Calculated properties

crystal	case	theory	remark	transition-state interatomic distance of the Zr–Ge bond made in the reaction [Å]	transition-state interatomic distance of the N–Ge bond made in the reaction [Å]	d(Zr–N) at the TS (bond cleaved) [Å]	lower bound on the imaginary frequency of the transition state [cm-1]
bare Ge(100), with buckled dimers (p(2×2))	reaction Zr(NMe2)4 → Zr(NMe2)3* + NMe2* (dissociative adsorption), 1.28 nm² cell	r2SCAN+rVV10	crowded by its periodic images; the saddle may be that of another motion	2.73	1.91	3.34	27